* KAuC2N2 (space group R-3m): MS2 electron effective mass m* 0.78 m_e